First-principles data

r2SCAN+rVV10 run on PaTlKCl6 (P-31c, no. 163) finished: Pa-projected spin moment magnitude from a calculation with spin-orbit coupling = 0.86 μ_B, spin contribution to the total magnetic moment with SOC = 0.93 μB per formula unit
r²SCAN run on Sc2MnAuC (P4/mmm) finished: Mn-projected spin moment magnitude from a calculation with spin-orbit coupling = 2.98 μ_B
r2SCAN+U run on FeCd2BiO6 (P21/c, no. 14) finished: Fe-projected spin moment magnitude from a calculation with spin-orbit coupling = 3.98 μ_B
r²SCAN run on NiCo3Sb12 (R-3, no. 148) finished: Co-projected spin moment magnitude from a calculation with spin-orbit coupling = 0.23 μ_B, spin contribution to the total magnetic moment with SOC = 0.73 μB per formula unit
r²SCAN run on CeAc2PaN4 (P2/m) finished: Ce-projected spin moment magnitude from a calculation with spin-orbit coupling = 0.52 μ_B
r²SCAN run on Pt4Pd3Ru (I4/mmm, no. 139) finished: Ru-projected spin moment magnitude from a calculation with spin-orbit coupling = 1.68 μ_B
r²SCAN run on Pt9Fe2W (P4/mmm, no. 123) finished: Fe-projected spin moment magnitude from a calculation with spin-orbit coupling = 3.55 μ_B
r²SCAN run on IrLi3K2O6 (C2/m, no. 12) finished: Ir-projected spin moment magnitude from a calculation with spin-orbit coupling = 0.69 μ_B
r²SCAN run on Zn2PtMn (Pmmn, no. 59) finished: Mn-projected spin moment magnitude from a calculation with spin-orbit coupling = 3.90 μ_B
r²SCAN run on GaCoPt2 (P4/mmm, no. 123) finished: Co-projected spin moment magnitude from a calculation with spin-orbit coupling = 2.08 μ_B
r2SCAN+U run on PuOBr (P4/nmm) finished: Pu-projected spin moment magnitude from a calculation with spin-orbit coupling = 4.17 μ_B, spin contribution to the total magnetic moment with SOC = 4.84 μB per formula unit
r²SCAN run on CuIr2Ni (C2/m, no. 12) finished: Ni-projected spin moment magnitude from a calculation with spin-orbit coupling = 0.77 μ_B, Ir-projected spin moment magnitude from a calculation with spin-orbit coupling = 0.24 μ_B, spin contribution to the total magnetic moment with SOC = 1.24 μB per formula unit
r²SCAN run on OsCoY (Imma, no. 74) finished: Co-projected spin moment magnitude from a calculation with spin-orbit coupling = 1.64 μ_B
r²SCAN run on Ni2Pt3Cu4 (C2/m) finished: Ni-projected spin moment magnitude from a calculation with spin-orbit coupling = 0.83 μ_B, Pt-projected spin moment magnitude from a calculation with spin-orbit coupling = 0.13 μ_B, spin contribution to the total magnetic moment with SOC = 1.91 μB per formula unit
r²SCAN run on Pa2CrTlO8 (Cmmm, no. 65) finished: Cr-projected spin moment magnitude from a calculation with spin-orbit coupling = 2.44 μ_B
r2SCAN+rVV10 run on UY2Tl3Se6 (C2/m, no. 12) finished: U-projected spin moment magnitude from a calculation with spin-orbit coupling = 2.47 μ_B